Crystal & Space group & System & Theory & Remark & Result \\
\hline
Mo(110) (clean surface) & - & reaction Ru(tmm)(CO)3 → C7H5O3Ru* + H* (by C-H scission; Ru(tmm)(CO)3 = tricarbonyl(trimethylenemethane)ruthenium) at a full inhibitor layer of butanethiol (bound by BuSH → C4H9S* + ½ H2; 5.9 per nm²), 1.54 nm² periodic slab, gas held at 10 Pa & transition-state theory on optB88-vdW//r2SCAN+rVV10 & not checked against measurements; from a constrained structure, not a true saddle; the final products' energy is unknown; the inhibitors move aside, over an unknown barrier; with estimated vibrations & log10 of the net turnover frequency in s⁻¹ at 150 °C, neglecting competing reactions -42.5; log10 of the net turnover frequency in s⁻¹ at 250 °C, neglecting competing reactions -35.0; log10 of the net turnover frequency in s⁻¹ at 350 °C, neglecting competing reactions -29.8 \\
rock salt GaN with Zn on 16.7% of the cation sites and Zr on 16.7% of the cation sites & - & stress-free, one quasi-random Ga32Zn8Zr8N48 cell & PBEsol & not checked against measurements & unit-cell parameter a 4.316 angstrom \\
monoclinic HfO2 & P21/c & Al on Hf's site next to N on O's site, charge +1, spin 1/2, on the O site with 3 Hf at a mean 2.08 Å, about C1 symmetry, nucleus: Hf with 6 O at 2.06 to 2.24 Å and 1 N at 2.14 Å, 2.14 Å from the atom with the most spin & HSE06 & this charge is never the stable one; the isotropic part lacks core polarization & Hf-177 isotropic HFCC -13.0 MHz; axial hyperfine constant b of hafnium-177 with A∥ = a + 2b -0.68 MHz \\
gas-phase dissociative electron attachment e⁻ + GeH3(NHtBu) → GeH3⁻ + NHtBu & - & - & ωB97M-V//ωB97X-D3(BJ) & not checked against measurements & thermochemical threshold at 0 K 1.65 eV \\
SrTiO$_{3}$ with the perovskite structure & - & (001)-oriented film under -2% biaxial strain, space group I4cm, pseudocubic setting with a ≤ b & LDA & the same calculation in PBEsol on the r2SCAN+rVV10 structure missed its lab check & optical dielectric constant ε$_{opt}$ (E ∥ a) 6.31; electronic dielectric constant ε$_{∞}$ along b 6.31; electronic (ion-clamped) permittivity along c 5.99 \\
amorphous InGaZnO4 & - & O atom (bonded to 1 In, 1 Ga and 1 Zn; 3.41 Å from the defect) at interstitial H (charge -1; as H on metal; nearest metals Ga at 1.6 Å, Zn at 2.9 Å, Ga at 3.2 Å, In at 3.2 Å and Ga at 3.3 Å) & r2SCAN & such values missed their lab check; a learned potential made the glass; usually not the lowest form at this charge & C_Q (e²qQ/h) of ¹⁷O 5.18 MHz; EFG asymmetry parameter η 0.28 \\
unpassivated, adsorbate-free Si(001) surface, 2×1 & - & reaction SiHCl3(g) → SiCl3* + H* (dissociative adsorption) at neighbouring atoms of two dimers in one row (bare Si and bare Si), 2.36 nm² simulation cell & transition-state theory on rev-vdW-DF2//r2SCAN+rVV10 & r2SCAN+rVV10 missed its lab check on barriers; the path was followed in a higher electronic state & log₁₀ of the first-order rate constant for reaction from the adsorbed state, in s⁻¹, at 800 °C 11.4; log₁₀ of the first-order rate constant for reaction from the adsorbed state, in s⁻¹, at 1000 °C 11.5 \\
bixbyite In$_{2}$O$_{3}$ & - & H$_{\mathrm{i}}$-V$_{\mathrm{In}}$ complex, charge -2, C1 symmetry, local vibrational mode: the 3rd highest of 3, a bend or wag of H across its bond to O & r2SCAN & - & harmonic vibrational frequency 784 1/cm; ¹⁸O-labelled mode wavenumber in the harmonic approximation (label replacing one ¹⁶O at 0.99 Å from the H of the defect) 779 1/cm \\